Si(100)-2×1 surface saturated with H–Si–Si–OH dimers, all oriented the same way within a row, surface O atom (bonded to H and Si, and to Zr of the adsorbate; donating an H bond to N; level with the adsorbate-free surface's top heavy atom) beside intact adsorbed Zr(NMe2)4, at a coverage of 0.85/nm²; PBEsol ΔSCF on r²SCAN+rVV10 geometries (remark: its lab check passed, but had no case like this; at best metastable, as a reacted form is lower); core-level O 1s binding energy (from the vacuum level of the adsorbate-free surface, calibrated to one measured line) 536.37 eV